We ran r²SCAN on B substituting for Zn in MgSe4Zn3 (P-43m) (an ordered alloy) and found that its Bader charge on B for defect charge state q = +1 is 0.80 e and its Bader charge on B for defect charge state q = -1 is 0.38 e.